formula & space group & system & method & remark & result \\
\hline
reaction 1/2 [RhCl(CO)2]2(g) + O2(g) → Rh(s) + 2 CO2(g) + 1/2 Cl2(g) & - & - & optB88-vdW//rev-vdW-DF2 & this method missed its lab check, putting depositions too far uphill & ΔE$_{elec}$ of reaction -3.83 eV; Gibbs free energy of reaction at 200 °C and 1 bar partial pressure of each gas -4.24 eV; Gibbs free energy of reaction at 300 °C and 1 bar partial pressure of each gas -4.33 eV; Gibbs free energy of reaction at 400 °C and 1 bar partial pressure of each gas -4.42 eV \\
silver (Ag) & No. 225 & isolated [110] nanowire with a diameter of 1.32 nm, made, 23 atoms per unit cell & RPBE on rescaled r²SCAN geometries & this method missed its lab check on elements' work functions & electron work function 4.11 eV \\